Al9Si [P4/m] / PBEsol, quasi-harmonic to first order / direction-averaged linear CTE at 300 K from PBEsol 22.9 ×10⁻⁶ K⁻¹ / thermodynamic Gruneisen parameter γ_th from PBEsol at T = 300 K 2.28 / PBEsol temperature derivative of pressure at constant volume at 300 K 5.47 MPa/K
Na3NdBi2 [P-3m1] / PBEsol, quasi-harmonic to first order / direction-averaged linear CTE at 300 K from PBEsol 27.1 ×10⁻⁶ K⁻¹ / thermodynamic Gruneisen parameter γ_th from PBEsol at T = 300 K 1.80
ScB2C2 [Pmc21] / PBEsol, quasi-harmonic to first order / direction-averaged linear CTE at 300 K from PBEsol 4.7 ×10⁻⁶ K⁻¹ / linear thermal expansivity α averaged from 300 K to 1000 K using the PBEsol functional 6.5 ×10⁻⁶ K⁻¹ / thermodynamic Gruneisen parameter γ_th from PBEsol at T = 300 K 1.03 / PBEsol temperature derivative of pressure at constant volume at 300 K 2.40 MPa/K
Hf3ZrHg5 [I4mm] / PBEsol, quasi-harmonic to first order / direction-averaged linear CTE at 300 K from PBEsol 12.7 ×10⁻⁶ K⁻¹ / linear thermal expansivity α averaged from 300 K to 1000 K using the PBEsol functional 13.1 ×10⁻⁶ K⁻¹ / thermodynamic Gruneisen parameter γ_th from PBEsol at T = 300 K 2.13 / PBEsol temperature derivative of pressure at constant volume at 300 K 4.36 MPa/K
Al11Mo [P-31m] / PBEsol, quasi-harmonic to first order / direction-averaged linear CTE at 300 K from PBEsol 16.3 ×10⁻⁶ K⁻¹ / linear thermal expansivity α averaged from 300 K to 1000 K using the PBEsol functional 17.4 ×10⁻⁶ K⁻¹ / thermodynamic Gruneisen parameter γ_th from PBEsol at T = 300 K 1.95 / PBEsol temperature derivative of pressure at constant volume at 300 K 4.67 MPa/K
antiperovskite InLa3N [Pm-3m] / PBEsol, quasi-harmonic to first order / direction-averaged linear CTE at 300 K from PBEsol 8.3 ×10⁻⁶ K⁻¹ / linear thermal expansivity α averaged from 300 K to 1000 K using the PBEsol functional 8.8 ×10⁻⁶ K⁻¹ / thermodynamic Gruneisen parameter γ_th from PBEsol at T = 300 K 1.15 / PBEsol temperature derivative of pressure at constant volume at 300 K 1.77 MPa/K
NiAs-type lanthanum monoiodide / PBEsol, quasi-harmonic to first order / direction-averaged linear CTE at 300 K from PBEsol 15.3 ×10⁻⁶ K⁻¹ / linear thermal expansivity α averaged from 300 K to 1000 K using the PBEsol functional 15.9 ×10⁻⁶ K⁻¹ / thermodynamic Gruneisen parameter γ_th from PBEsol at T = 300 K 1.76
ScCuSn [P63mc] / PBEsol, quasi-harmonic to first order / direction-averaged linear CTE at 300 K from PBEsol 11.7 ×10⁻⁶ K⁻¹ / linear thermal expansivity α averaged from 300 K to 1000 K using the PBEsol functional 12.2 ×10⁻⁶ K⁻¹ / thermodynamic Gruneisen parameter γ_th from PBEsol at T = 300 K 1.53 / PBEsol temperature derivative of pressure at constant volume at 300 K 3.24 MPa/K
Ga4MgLi [P-6m2] / PBEsol, quasi-harmonic to first order / direction-averaged linear CTE at 300 K from PBEsol 21.4 ×10⁻⁶ K⁻¹ / thermodynamic Gruneisen parameter γ_th from PBEsol at T = 300 K 1.55
RbOH [Cmc21] / PBEsol, quasi-harmonic to first order / direction-averaged linear CTE at 300 K from PBEsol 48.0 ×10⁻⁶ K⁻¹ / thermodynamic Gruneisen parameter γ_th from PBEsol at T = 300 K 1.93
Sc2CSb [P63/mmc] / PBEsol, quasi-harmonic to first order / direction-averaged linear CTE at 300 K from PBEsol 13.5 ×10⁻⁶ K⁻¹ / linear thermal expansivity α averaged from 300 K to 1000 K using the PBEsol functional 14.5 ×10⁻⁶ K⁻¹ / thermodynamic Gruneisen parameter γ_th from PBEsol at T = 300 K 2.06 / PBEsol temperature derivative of pressure at constant volume at 300 K 4.20 MPa/K
AlPmSr2O5 [P4mm] / PBEsol, quasi-harmonic to first order / direction-averaged linear CTE at 300 K from PBEsol 11.6 ×10⁻⁶ K⁻¹ / linear thermal expansivity α averaged from 300 K to 1000 K using the PBEsol functional 12.9 ×10⁻⁶ K⁻¹ / thermodynamic Gruneisen parameter γ_th from PBEsol at T = 300 K 1.76
TcMoZr8 [P4/m] / PBEsol, quasi-harmonic to first order / direction-averaged linear CTE at 300 K from PBEsol 7.0 ×10⁻⁶ K⁻¹ / linear thermal expansivity α averaged from 300 K to 1000 K using the PBEsol functional 7.4 ×10⁻⁶ K⁻¹ / thermodynamic Gruneisen parameter γ_th from PBEsol at T = 300 K 1.13
MgCrHf2N4 [I-4m2] / PBEsol, quasi-harmonic to first order / direction-averaged linear CTE at 300 K from PBEsol 7.7 ×10⁻⁶ K⁻¹ / linear thermal expansivity α averaged from 300 K to 1000 K using the PBEsol functional 9.2 ×10⁻⁶ K⁻¹ / thermodynamic Gruneisen parameter γ_th from PBEsol at T = 300 K 1.70
Th2YS [R3m] / PBEsol, quasi-harmonic to first order / direction-averaged linear CTE at 300 K from PBEsol 10.3 ×10⁻⁶ K⁻¹ / linear thermal expansivity α averaged from 300 K to 1000 K using the PBEsol functional 11.2 ×10⁻⁶ K⁻¹ / thermodynamic Gruneisen parameter γ_th from PBEsol at T = 300 K 1.24
RhTe2 [Pnnm] / PBEsol, quasi-harmonic to first order / direction-averaged linear CTE at 300 K from PBEsol 7.0 ×10⁻⁶ K⁻¹ / linear thermal expansivity α averaged from 300 K to 1000 K using the PBEsol functional 7.3 ×10⁻⁶ K⁻¹ / thermodynamic Gruneisen parameter γ_th from PBEsol at T = 300 K 1.29